## InSb (P63/mmc)
PBE results
E_f: 0.04 eV/atom
expt.: InSb (zincblende, F-43m): formation enthalpy = -30.5 kJ/mol (300 K)

## S3Sb4Te3 (C2/m)
r²SCAN+D4 results
E_f: -0.17 eV/atom